Compound; Symmetry; System; Theory; Remark; Substitution energy [eV]
Sc5Hf3N8; R-3m; fluorine incorporated on the nitrogen sublattice (next to 2 Hf and 4 Sc), 1/16 substitution; HSE06; doubtful: it includes the strain energy of another functional's geometry; 0.5
MoRuCoAl9; R3; iron incorporated on the cobalt sublattice, 1/4 substitution; PBEsol; -; 0.2
Nb4ZnAlC2; P-6m2; nitrogen incorporated on the carbon sublattice, 1/8 substitution; r²SCAN; -; -0.8
rock-salt CrN; Fm-3m; F substituting for N, 1 in 16; PBEsol; not the ground state; -2.2
Bi3Se4; R-3m; bromine incorporated on the selenium sublattice (6-fold site), 1/16 substitution; optB88-vdW; doubtful: it includes the strain energy of another functional's geometry; 0.0
rhombohedral B13C2; -; gallium incorporated on the boron sublattice (next to 5 B and 1 C), 1/52 substitution; r²SCAN; -; 2.4
CuI2O6; P2_1; nitrogen incorporated on the oxygen sublattice (site 3 of 6), 1/24 substitution; SevenNet-l3i5 (machine-learned potential); -; 3.8
Ga2Te5; I4/m; tin incorporated on the tellurium sublattice (4-fold site), 1/20 substitution; LDA; doubtful: it includes the strain energy of another functional's geometry; -0.1
K2HgGeI6; R3; bismuth incorporated on the mercury sublattice, 1/4 substitution; PET-OMat-S (machine-learned potential); -; 0.0
CaPdBN; P4/nmm; strontium incorporated on the calcium sublattice, 1/16 substitution; r²SCAN+SOC; doubtful: it includes the strain energy of another functional's geometry; 0.3
L12 AuCu3; -; tantalum incorporated on the copper sublattice, 1/24 substitution; HSE06; -; 1.4
Y2AgNi3Ge4; C222; silicon incorporated on the germanium sublattice (site 2 of 3), 1/12 substitution; vdW-DF-C09; doubtful: it includes the strain energy of another functional's geometry; -0.4